monoclinic Ag2CeK2S4 (C2/m, monoclinic) by HSE → theoretical E_gap 1.42 eV
orthorhombic Al2PtLa (Cmcm, orthorhombic) by SevenNet-0 (machine-learned potential) → Voigt–Reuss–Hill shear modulus 13.79 GPa, E_VRH 38.77 GPa, Poisson's ratio (Voigt–Reuss–Hill average) 0.406, vL (polycrystal) 3.425 km s⁻¹, polycrystalline transverse sound velocity 1.364 km s⁻¹, Debye temperature ΘD from the average sound velocity 164.9 K